Calculated properties

Task: estimate the a collision-limit estimate on ωB97M(2)//PBE0-D3(BJ) result for the gas-phase reaction SiCl2 → SiCl + Cl (remark: not checked against measurements).
Answer: log10 of an upper bound on the high-pressure rate constant in s⁻¹ at 200 °C -31.9, log10 of an upper bound on the high-pressure rate constant in s⁻¹ at 300 °C -23.5 and log10 of an upper bound on the high-pressure rate constant in s⁻¹ at 400 °C -17.6

Q: What does a collision-limit estimate on ωB97M-V//PBE0-D3(BJ) give for the gas-phase reaction TiMe(OMe)3 → TiMe(OMe)2 + OMe (remark: not checked against measurements; unsure, as CCSD(T) disagrees)?
A: The log10 of an upper bound on the high-pressure rate constant in s⁻¹ at 200 °C is -24.4, the log10 of an upper bound on the high-pressure rate constant in s⁻¹ at 300 °C is -16.6 and the log10 of an upper bound on the high-pressure rate constant in s⁻¹ at 400 °C is -11.1.

Q: What does a collision-limit estimate on ωB97M(2)//PBE0-D3(BJ) give for the gas-phase reaction InMe2(nPr) → InMe2 + nPr (remark: not checked against measurements)?
A: The log10 of an upper bound on the high-pressure rate constant in s⁻¹ at 200 °C is -8.6, the log10 of an upper bound on the high-pressure rate constant in s⁻¹ at 300 °C is -3.6 and the log10 of an upper bound on the high-pressure rate constant in s⁻¹ at 400 °C is -0.2.

Q: What does a collision-limit estimate on ωB97M-V//PBE0-D3(BJ) give for the gas-phase reaction ZnMe(OSiMe3) → ZnMe + OSiMe3 (remark: not checked against measurements; unsure, as CCSD(T) disagrees)?
A: The log10 of an upper bound on the high-pressure rate constant in s⁻¹ at 200 °C is -31.6, the log10 of an upper bound on the high-pressure rate constant in s⁻¹ at 300 °C is -22.9 and the log10 of an upper bound on the high-pressure rate constant in s⁻¹ at 400 °C is -16.9.

Task: estimate the a collision-limit estimate on CCSD(T)//PBE0-D3(BJ) result for the gas-phase reaction Zn(NMe2)(OiPr) → Zn(OiPr) + NMe2 (remark: not checked against measurements).
Answer: log10 of an upper bound on the high-pressure rate constant in s⁻¹ at 200 °C -14.0, log10 of an upper bound on the high-pressure rate constant in s⁻¹ at 300 °C -8.2 and log10 of an upper bound on the high-pressure rate constant in s⁻¹ at 400 °C -4.2

Q: What does a collision-limit estimate on r²SCAN-D4//PBE0-D3(BJ) give for the gas-phase reaction Fe(thd)2 → Fe(thd) + thd (thd: 2,2,6,6-tetramethyl-3,5-heptanedionato) (remark: not checked against measurements; a ground state's spin is unsure)?
A: The log10 of an upper bound on the high-pressure rate constant in s⁻¹ at 200 °C is -31.7, the log10 of an upper bound on the high-pressure rate constant in s⁻¹ at 300 °C is -22.3 and the log10 of an upper bound on the high-pressure rate constant in s⁻¹ at 400 °C is -15.7.

Q: What does a collision-limit estimate on PBE0-D3(BJ) give for the gas-phase reaction [TiH4]2 → 2 TiH4 (remark: not checked against measurements)?
A: The log10 of an upper bound on the high-pressure rate constant in s⁻¹ at 200 °C is -4.9, the log10 of an upper bound on the high-pressure rate constant in s⁻¹ at 300 °C is -1.2 and the log10 of an upper bound on the high-pressure rate constant in s⁻¹ at 400 °C is 1.3.

Task: estimate the a collision-limit estimate on PBE0-D3(BJ) result for the gas-phase reaction ReI2 → ReI + I (remark: not checked against measurements; a ground state's spin is unsure).
Answer: log10 of an upper bound on the high-pressure rate constant in s⁻¹ at 200 °C -19.7, log10 of an upper bound on the high-pressure rate constant in s⁻¹ at 300 °C -13.3 and log10 of an upper bound on the high-pressure rate constant in s⁻¹ at 400 °C -8.8

Task: estimate the a collision-limit estimate on CCSD(T)//PBE0-D3(BJ) result for the gas-phase reaction SiF3(OH) → SiF3 + OH (remark: not checked against measurements).
Answer: log10 of an upper bound on the high-pressure rate constant in s⁻¹ at 200 °C -46.5, log10 of an upper bound on the high-pressure rate constant in s⁻¹ at 300 °C -35.3 and log10 of an upper bound on the high-pressure rate constant in s⁻¹ at 400 °C -27.4

Q: What does a collision-limit estimate on r²SCAN-D4//PBE0-D3(BJ) give for the gas-phase reaction WOBr4 → WBr4 + O (remark: not checked against measurements)?
A: The log10 of an upper bound on the high-pressure rate constant in s⁻¹ at 200 °C is -47.7, the log10 of an upper bound on the high-pressure rate constant in s⁻¹ at 300 °C is -36.4 and the log10 of an upper bound on the high-pressure rate constant in s⁻¹ at 400 °C is -28.5.

Task: estimate the a collision-limit estimate on PBE0-D3(BJ) result for the gas-phase reaction SiF3(NMe2) → SiF2(NMe2) + F (remark: not checked against measurements).
Answer: log10 of an upper bound on the high-pressure rate constant in s⁻¹ at 200 °C -54.2, log10 of an upper bound on the high-pressure rate constant in s⁻¹ at 300 °C -41.6 and log10 of an upper bound on the high-pressure rate constant in s⁻¹ at 400 °C -32.8

Q: What does a collision-limit estimate on r²SCAN-D4//PBE0-D3(BJ) give for the gas-phase reaction AlMe3(PH3) → AlMe3 + PH3 (remark: not checked against measurements; at the collision or kT/h limit)?
A: The log10 of an upper bound on the high-pressure rate constant in s⁻¹ at 300 °C is 13.1.

Q: What does a collision-limit estimate on PBE0-D3(BJ) give for the gas-phase reaction SiMe2F2 → SiMeF2 + Me (remark: not checked against measurements)?
A: The log10 of an upper bound on the high-pressure rate constant in s⁻¹ at 200 °C is -24.8, the log10 of an upper bound on the high-pressure rate constant in s⁻¹ at 300 °C is -17.2 and the log10 of an upper bound on the high-pressure rate constant in s⁻¹ at 400 °C is -11.9.

Q: What does a collision-limit estimate on ωB97M-V//PBE0-D3(BJ) give for the gas-phase reaction [GeCl2]2 → 2 GeCl2 (remark: not checked against measurements)?
A: The log10 of an upper bound on the high-pressure rate constant in s⁻¹ at 200 °C is 10.2, the log10 of an upper bound on the high-pressure rate constant in s⁻¹ at 300 °C is 11.6 and the log10 of an upper bound on the high-pressure rate constant in s⁻¹ at 400 °C is 12.5.

Task: estimate the a collision-limit estimate on ωB97M(2)//PBE0-D3(BJ) result for the gas-phase reaction AlCl2(OH) → AlCl(OH) + Cl (remark: not checked against measurements).
Answer: log10 of an upper bound on the high-pressure rate constant in s⁻¹ at 200 °C -36.8, log10 of an upper bound on the high-pressure rate constant in s⁻¹ at 300 °C -27.5 and log10 of an upper bound on the high-pressure rate constant in s⁻¹ at 400 °C -20.9

Task: estimate the a collision-limit estimate on ωB97M(2)//PBE0-D3(BJ) result for the gas-phase reaction GaEt3(py) → GaEt3 + pyridine (py: pyridine) (remark: not checked against measurements).
Answer: log10 of an upper bound on the high-pressure rate constant in s⁻¹ at 200 °C 9.2, log10 of an upper bound on the high-pressure rate constant in s⁻¹ at 300 °C 10.8 and log10 of an upper bound on the high-pressure rate constant in s⁻¹ at 400 °C 11.9

Q: What does a collision-limit estimate on PBE0-D3(BJ) give for the gas-phase reaction Cu(acac)(PEt3) → Cu(acac) + PEt3 (acac: acetylacetonato) (remark: not checked against measurements)?
A: The log10 of an upper bound on the high-pressure rate constant in s⁻¹ at 200 °C is -2.6, the log10 of an upper bound on the high-pressure rate constant in s⁻¹ at 300 °C is 1.1 and the log10 of an upper bound on the high-pressure rate constant in s⁻¹ at 400 °C is 3.7.

Q: What does a collision-limit estimate on ωB97M(2)//PBE0-D3(BJ) give for the gas-phase reaction [CuMe]2 → 2 CuMe (remark: not checked against measurements)?
A: The log10 of an upper bound on the high-pressure rate constant in s⁻¹ at 200 °C is 1.7, the log10 of an upper bound on the high-pressure rate constant in s⁻¹ at 300 °C is 4.2 and the log10 of an upper bound on the high-pressure rate constant in s⁻¹ at 400 °C is 5.9.

Q: What does a collision-limit estimate on PBE0-D3(BJ) give for the gas-phase reaction [GaMe2(NH2)]2 → 2 GaMe2(NH2) (remark: not checked against measurements)?
A: The log10 of an upper bound on the high-pressure rate constant in s⁻¹ at 200 °C is 0.3, the log10 of an upper bound on the high-pressure rate constant in s⁻¹ at 300 °C is 3.8 and the log10 of an upper bound on the high-pressure rate constant in s⁻¹ at 400 °C is 6.3.

Q: What does a collision-limit estimate on ωB97M(2)//PBE0-D3(BJ) give for the gas-phase reaction In(triaz)3 → In(triaz)2 + triaz (triaz: 1,3-diisopropyltriazenido) (remark: not checked against measurements)?
A: The log10 of an upper bound on the high-pressure rate constant in s⁻¹ at 200 °C is -14.9, the log10 of an upper bound on the high-pressure rate constant in s⁻¹ at 300 °C is -8.2 and the log10 of an upper bound on the high-pressure rate constant in s⁻¹ at 400 °C is -3.5.

Task: estimate the a collision-limit estimate on CCSD(T)//PBE0-D3(BJ) result for the gas-phase reaction ZrCp(OMe)3 → ZrCp(OMe)2 + OMe (remark: not checked against measurements).
Answer: log10 of an upper bound on the high-pressure rate constant in s⁻¹ at 200 °C -29.9, log10 of an upper bound on the high-pressure rate constant in s⁻¹ at 300 °C -21.2 and log10 of an upper bound on the high-pressure rate constant in s⁻¹ at 400 °C -15.1

Task: estimate the a collision-limit estimate on PBE0-D3(BJ) result for the gas-phase reaction Al(nPr)3 → Al(nPr)2 + nPr (remark: not checked against measurements).
Answer: log10 of an upper bound on the high-pressure rate constant in s⁻¹ at 200 °C -13.1, log10 of an upper bound on the high-pressure rate constant in s⁻¹ at 300 °C -7.1 and log10 of an upper bound on the high-pressure rate constant in s⁻¹ at 400 °C -2.9

Task: estimate the a collision-limit estimate on ωB97M(2)//PBE0-D3(BJ) result for the gas-phase reaction Ru(CO)3(tBu-dad) → Ru(CO)2(tBu-dad) + CO (tBu-dad: 1,4-di-tert-butyl-1,4-diazabutadiene) (remark: not checked against measurements; the functionals disagree widely; a ground state's spin is unsure).
Answer: log10 of an upper bound on the high-pressure rate constant in s⁻¹ at 200 °C -0.5, log10 of an upper bound on the high-pressure rate constant in s⁻¹ at 300 °C 2.8 and log10 of an upper bound on the high-pressure rate constant in s⁻¹ at 400 °C 5.1

Q: What does a collision-limit estimate on ωB97M-V//PBE0-D3(BJ) give for the gas-phase reaction InMe2(vinyl) → InMe2 + vinyl (remark: not checked against measurements)?
A: The log10 of an upper bound on the high-pressure rate constant in s⁻¹ at 200 °C is -14.6, the log10 of an upper bound on the high-pressure rate constant in s⁻¹ at 300 °C is -8.8 and the log10 of an upper bound on the high-pressure rate constant in s⁻¹ at 400 °C is -4.7.